- MnPt4Al3 intermetallic (R-3m, no. 166): r²SCAN Bader partial charge averaged over Mn sites 1.00 e, Bader partial charge averaged over Pt sites -1.86 e, Bader partial charge averaged over Al sites 2.15 e
- Cd2Eu5Sb5F (Cmcm, no. 63): r2SCAN+rVV10 reflectance at 450 nm 41 %, reflectance at 550 nm 36 %, reflectance at 633 nm 33 %, reflectance at 650 nm 32 %
- Lu2OsPd intermetallic (P4/mmm, no. 123): r²SCAN 4d-projected electron count per Pd site in the occupied bands 9.3, mean energy of the filled palladium 4d states measured from the Fermi level -3.53 eV
- C12H22Br2MgN10O6 (P-1, no. 2): r2SCAN+rVV10 E_above_hull 198 meV atom⁻¹, energy of cohesion 4.47 eV/atom, mass density 1.81 g/cm3